{"formula": "monoclinic Eu₃Al₂Ge₄", "sg": "C2/m", "xc": "r²SCAN+U", "Curie-Weiss temperature θCW [K]": 1.8}